Simulation summary

monoclinic zirconia, point defect Pt_Zr, charge +1, spin 1/2, about C1 symmetry, nucleus: O with 1 Pt at 1.96 Å and 2 Zr at 2.06 to 2.18 Å, 2.71 Å from the atom with the most spin by r²SCAN on HSE06 geometries -> ¹⁷O NQCC -7.46 MHz, local spin population from Voronoi analysis 0.041 electrons
amorphous In-Ga-Zn oxide (In:Ga:Zn = 1:3:2), O atom (bonded to 1 In, 1 Ga and 2 Zn; 2.51 Å from the defect) at an O vacancy (charge +2; the missing O was bonded to 2 Ga and 1 Zn; nearest metals Ga at 1.9 Å, Zn at 2.1 Å, Ga at 2.6 Å, Ga at 3.2 Å and Zn at 3.3 Å) by HSE06 on r²SCAN geometries (remark: such values missed their lab check; a learned potential made the glass) -> C_Q(¹⁷O) -2.34 MHz